DFT results

* orthorhombic Sb2Se3 [Pnma], (101) surface, ending in Se over Se: r²SCAN+rVV10 calculated gap at face 0.61 eV
* Ir$_2$La$_5$O$_{12}$ [C2/m], (100) facet, 2 La termination above 4 O: r2SCAN calculated gap at face 0.31 eV